La2CuAu3 [Pmm2] was studied in r²SCAN, where its CIELAB lightness L* equals 77, its CIE 1976 a* coordinate equals 9, its b* equals 10 and its C* equals 14.
Within r²SCAN, Cu3Au-type MnPt3 is found to have a CIELAB lightness L* of 79, a CIE 1976 a* coordinate of 3, a b* of -6 and a C* of 7.
Y2Rh5Zn2Sn [P4/mbm] was studied in r²SCAN, where its CIELAB lightness L* equals 78, its CIE 1976 a* coordinate equals 1, its b* equals 7 and its C* equals 7.
MgMnRuGa [F-43m] was studied in r²SCAN, where its CIELAB lightness L* equals 80, its CIE 1976 a* coordinate equals -4, its b* equals 1 and its C* equals 4.
Within r²SCAN, LiSrMgSn2 [I-4m2] is found to have a CIELAB lightness L* of 76, a CIE 1976 a* coordinate of -6, a b* of 9 and a C* of 11.
Ca3NiIn3Ge2 [P-62m] was studied in r²SCAN, where its CIELAB lightness L* equals 81, its CIE 1976 a* coordinate equals -1, its b* equals 8 and its C* equals 8.
Within r²SCAN, SrRuPdGe2 [I-4m2] is found to have a CIELAB lightness L* of 73, a CIE 1976 a* coordinate of 1, a b* of -2 and a C* of 2.
Within r²SCAN, Y3RhAg [C2/m] is found to have a CIELAB lightness L* of 75, a CIE 1976 a* coordinate of 2, a b* of 5 and a C* of 5.
Ti4SnC2As [P-6m2] was studied in r²SCAN, where its CIELAB lightness L* equals 74, its CIE 1976 a* coordinate equals -1, its b* equals 2 and its C* equals 2.
Within r²SCAN, LaPtCu2 [R3m] is found to have a CIELAB lightness L* of 78, a CIE 1976 a* coordinate of 2, a b* of 4 and a C* of 5.
Sc2MgZrN [P4/mmm] was studied in r²SCAN, where its CIELAB lightness L* equals 74, its CIE 1976 a* coordinate equals -5, its b* equals 0.00 and its C* equals 5.
Sc2CoZn [P4/mmm] was studied in r²SCAN, where its CIELAB lightness L* equals 72, its CIE 1976 a* coordinate equals -2, its b* equals 2 and its C* equals 3.
La8NiIr3Au4 [R-3m] was studied in r²SCAN, where its CIELAB lightness L* equals 77, its CIE 1976 a* coordinate equals 13, its b* equals 15 and its C* equals 20.
Y3Pd2Ag3 [P-62m] was studied in r²SCAN, where its CIELAB lightness L* equals 76, its CIE 1976 a* coordinate equals 3, its b* equals 4 and its C* equals 5.
Within r²SCAN, Pt5GaP [P4/mmm] is found to have a CIELAB lightness L* of 82, a CIE 1976 a* coordinate of 0.00, a b* of 0.00 and a C* of 0.00.
Within r²SCAN, CaAg3Sb2 [Immm] is found to have a CIELAB lightness L* of 78, a CIE 1976 a* coordinate of 0.00, a b* of -3 and a C* of 3.